DFT results

* CaLaY2C8 (Imma, #74): DFT-r2SCAN average distance from Ca to its 10 nearest neighbors 2.716 Å